First-principles data

1. Ga2InTe4 (I-42m): r2SCAN+rVV10 interband ε2 (0.5 eV) 3.8, interband ε2 (0.75 eV) 5.6, interband ε2 (1 eV) 3.1, interband ε2 (1.25 eV) 5.1, interband ε2 (1.5 eV) 1.8, interband ε2 (2 eV) 2.1
2. MgScY2 (P4/mmm): r2SCAN meta-GGA mean interband ε2 from 800 to 2500 nm 34
3. RaGa2SiS6 (P1): r2SCAN meta-GGA mean Bader basin volume (Ra) 31.8 Å³, mean Bader basin volume (Ga) 12.4 Å³, mean Bader basin volume (Si) 5.7 Å³, mean Bader basin volume (S) 29.2 Å³
4. Cs3LaSm2Te6 (C2/m): r2SCAN+rVV10 electron effective mass 0.50 electron masses